DFT results

r2SCAN gives the (112) surface of SmCo2Be2 in I4/mmm a surface energy σ of 1.6 J/m2.
r2SCAN predicts that VMo2MnB8 in R3m has an atomic volume of 8 Å³ per atom.
In experiments on PbSe (Fm-3m), the bulk modulus is 54 GPa (cubic, from single-crystal elastic constants). r2SCAN+rVV10 predicts that rock-salt lead monoselenide in Fm-3m has a bulk modulus B0 of 54 GPa.
r2SCAN+rVV10 gives Zn3NiTe5 in Pbam a formation energy of -0.4 eV atom⁻¹.
r2SCAN predicts that Ba2HfNbTe6 in P21 has a formation energy of -1.3 eV atom⁻¹.
r2SCAN gives Be3WMo2N6 in P3m1 a bulk modulus B0 of 296 GPa.
r2SCAN+rVV10 gives Bi2O6ZnZr in Pc a formation energy of -2.1 eV atom⁻¹.
PBEsol gives AcCoNi2 in R-3m a density of 9.45 g/cc, a signed distance to the hull of all other phases (positive above) of 65 meV/atom and an electronic density of states at the Fermi level N(EF) of 1.77 per eV per atom.
r2SCAN+rVV10 gives S3Sn in P21/m a G-modulus of 14 GPa and a Young's modulus of 37 GPa.
r2SCAN gives Cu4MoO5 in P2 (NM calculation) an atomic volume of 13 Å³ per atom.
r2SCAN+rVV10 predicts that AgCsMoS4 in P4/n has a magnetization M of 0.0 μB/atom.
r2SCAN+rVV10 predicts that AsCrSe4Zr2 in P3m1 has an atomic volume of 23 Å³ per atom.
r2SCAN predicts that NbPdZn2 in P4/mmm has a density of 8.96 g/cc, a signed distance to the hull of all other phases (positive above) of 275 meV/atom, a cohesion energy of 3.49 eV atom⁻¹ and an electronic density of states at the Fermi level N(EF) of 0.75 per eV per atom.
r2SCAN predicts that Co3Ge in Immm has a formation energy of 0.0 eV atom⁻¹.
r2SCAN gives Ru3Si in I4/mmm a magnetization M of 0.0 μB/atom.
HSE06+D3 gives PtGa2SiS6 in P-1 a calculated Eg (direct) of 1.77 eV and a density of 4.57 g/cc.
diffusion Monte Carlo on cohesion (with LDA's fixed nodes, against r2SCAN) predicts that Be37Si5P26 in C222 has a cohesive energy correction ΔE_coh from diffusion quantum Monte Carlo of -0.23 eV atom⁻¹.
r2SCAN+rVV10 predicts that the (10-14) surface of thallium bismuth diselenide in R-3m has a surface energy σ of 0.4 J/m2.
r2SCAN gives dysprosium orthovanadate in I41/a (remark: 4f moments left out) a magnetization M of 0.0 μB/atom.
r2SCAN predicts that CuO3Zn2 in P-4m2 has a calculated Eg (direct) of 0.97 eV.
r2SCAN gives GeLi8N2O3 in I-4m2 an atomic volume of 8 Å³ per atom.
r2SCAN gives Sr4SnO5 in P21/c a magnetization M of 0.0 μB/atom.
r2SCAN+rVV10 predicts that SnTeS4 in P2/m has a magnetization M of 0.0 μB/atom.
r2SCAN gives GaLaMo in Pmmn (remark: the magnetic order is undecided) a largest site-resolved magnetic moment of 0.10 μ_B, a magnetization of 0.01 T and a spin polarization ratio at the Fermi energy (absolute value) of 18 %.